First-principles data

| crystal | symmetry | case | theory | empty surface states below conduction bottom [eV] | tensile surface stress averaged over directions [N/m] |
|---|---|---|---|---|---|
| tetragonal ScCuOSe (001) surface | P4/nmm | outermost layer half a layer of Cu, subsurface Se | r2SCAN | 0.79 | -3.3 |